{"compound": "ordered Mg0.5Zn0.5Se", "space_group": "P-4m2", "system": "tantalum replacing magnesium, an ordered alloy", "method": "DFT-HSE06", "remark": "spin-orbit coupling matters here, and is left out; less sure for a partly filled d or f shell; the host's gap may be too narrow", "ε(3+/2+) − Ev [eV]": 0.55, "Ec − ε(3+/2+) [eV]": 2.39, "ε(2+/+) − Ev [eV]": 1.27, "Ec − ε(2+/+) [eV]": 1.67, "ε(+/0) − Ev [eV]": 2.79, "Ec − ε(+/0) [eV]": 0.15}